Computed values

CuNiZn2Ge (P2/m); MACE-MPA-0 (machine-learned potential); volume 14.5 Å³/atom
FrAlPo2 (C2/c); r2SCAN; volume 45.6 Å³/atom
Ba3SrTaNbO9 (P3m1); r2SCAN; volume 15.6 Å³/atom
Ta4W5 (I4/mmm); PBEsol; volume 16.4 Å³/atom
WMoSSe3 (P2_1/m); r2SCAN+D3(BJ)-ATM; volume 20.2 Å³/atom
In2TeSe (P-3m1); LDA; volume 30.9 Å³/atom
ZrIrPtZn (I-4m2); PET-OMAD-S (machine-learned potential); volume 15.6 Å³/atom
Zr2AsN (P4/mmm); r2SCAN; volume 16.5 Å³/atom